Calculated properties

Pt(111) (clean surface), ordered monolayer of the alcohol C18H38O (R-OH → RO* + ½ H2, R = octadecyl), 5 molecules per square nanometre, with 1 in the computational cell | optB88-vdW on rev-vdW-DF2 geometries (remark: this kind of calculation missed its lab check; such changes were mostly too negative; noisy by about 0.05 eV) | WF shift vs. uncoated substrate: -1.26 eV
Al(111) (clean surface), ordered monolayer of the phosphonic acid C10H6F17O3P (R-PO(OH)2 → RPO3* + H2, R = 1H,1H,2H,2H-perfluorodecyl), 3.63 molecules per square nanometre, with 1 in the computational cell | BEEF-vdW on rev-vdW-DF2 geometries (remark: this kind of calculation missed its lab check; such changes were mostly too negative; a thicker slab binds a little more weakly) | WF shift vs. uncoated substrate: 1.08 eV